At the r2SCAN level, the (100) surface of Au2Zn3 (Fdd2) (6.9 Å film) shows an electron work function of 4.63 eV. At the r2SCAN level, a (110)-oriented surface of Zr5RhZn4 (P4/mmm) (4.7 Å thick film) shows an electronic DOS in a window of about ±0.2 eV centered on the Fermi energy of 1.044 states/eV per atom. According to BEEF-vdW, Fe4Pt4Ni (I4/mmm) (remark: doubtful: it includes the strain energy of another functional's geometry) has a formation energy per atom of -0.11 eV/atom. According to HSE12s, a (010)-oriented surface of SrPdNiGa5 (Imm2) (14.2 Å thick film) has an electronic DOS in a window of about ±0.2 eV centered on the Fermi energy of 0.350 states/eV per atom. According to r2SCAN, a (110) slab of YAlSi (with a thickness of about 7 Å, orientation given in the ordered crystal's own axes) has an electron work function of 3.93 eV. According to PBEsol, ordered Ba0.5Sr1.5Cu (C2/m) has a cell volume per atom of 37.4 Å³/atom. At the HSE06 level, a (110)-oriented surface of TaV5W4 (P4/mmm) (8.7 Å thick film) shows an electron work function of 4.90 eV. At the HSE06 level, Hf3Cu (P4/mmm) shows an electronic DOS in a window of about ±0.4 eV centered on the Fermi energy of 0.676 states/eV per atom. According to HSE06, a (010)-oriented surface of PtPd5 (C2/m) (8.2 Å thick film) has an electron work function of 4.76 eV. At the r2SCAN level, a neutral nickel-on-iridium antisite (Ni_{Ir}) in Ir3NiB3 (R-3) (28-atom simulation cell) shows an electronic DOS in a window of about ±0.4 eV centered on the Fermi energy of 0.355 states/eV per atom. At the r2SCAN+rVV10 level, Pb7S2Se2Te3 (P-1) (remark: doubtful) shows an electron band mass of 0.16 mₑ. At the SevenNet-l3i5 (machine-learned potential) level, MgPtIn (F-43m) shows an incompressibility of 79 GPa. According to r2SCAN+rVV10, a (11-20)-oriented surface of MgTi3O6 (R-3) (5.2 Å thick film) has an ionization energy of 4.16 eV. According to r2SCAN, Cu substituting for Zn (site 4 of 4) in Hg3Zn4Te7 (Cm) (1 in 12) has a ΔE_sub of 1.11 eV. According to WC, a palladium dopant on a nickel site (Pd_{Ni}) in Mg2NiO4 (Imma) (1 out of 8) (remark: doubtful: it includes the strain energy of another functional's geometry) has a ΔE_sub of 0.56 eV. At the HSE06+D3 level, a two-dimensional structure of Hf2Pt2S3Se5 (Cm) (2L) shows an avg. NN distance rNN of 2.457 Å, a thickness d from the bottommost to the topmost atom of 9.247 Å and a mean interlayer d-spacing of 6.063 Å. According to EAM (force field), the (100) surface of MoFe4 (I4/m) (9.6 Å film) has an E_surf of 1.94 J/m^2. According to PET-OMat-S (machine-learned potential), Al substituting for Zn in La2ZnPtO6 (C2/m) (1 in 4) has a ΔE_sub of -3.33 eV. At the PBEsol level, Co2AlSi (Fm-3m) shows an incompressibility of 221 GPa. According to r2SCAN-L, a lead dopant on an aluminum site (Pb_{Al}) in LaAg3Al2 (P6/mmm) (1 out of 12) (remark: doubtful: it includes the strain energy of another functional's geometry) has a ΔE_sub of 0.93 eV. According to PBEsol, a neutral fluorine interstitial (F_{i}) in Ga5AlAsSb5 (Pm) (24-atom simulation cell, with respect to the elemental phases) (remark: doubtful: a reported test of magnetic order or of stability may not show what is said of it) has a defect formation energy of -2.30 eV. According to revTPSS, a (100)-oriented surface of germanium dioxide (GeO2) (Pnma) (4.8 Å thick film) has a CBM depth below vacuum of 4.37 eV. According to r2SCAN, CrPd6Ga (P4/mmm) has an electronic DOS in a window of about ±0.4 eV centered on the Fermi energy of 0.952 states/eV per atom, a spin polarization P close to the Fermi level of 35.89 % and a max. atomic spin moment ms of 3.347 Bohr magnetons. According to r2SCAN, a (11-20)-oriented surface of TlCrOsO6 (P312) (5.1 Å thick film) has a CBM depth below vacuum of 4.80 eV.